Q: What does DFT (PBEsol) give for CrB-type nickel monoboride (3 GPa)?
A: The longest Ni bond length in the first coordination shell is 2.142 angstrom and the volumetric strain is -1.033 %.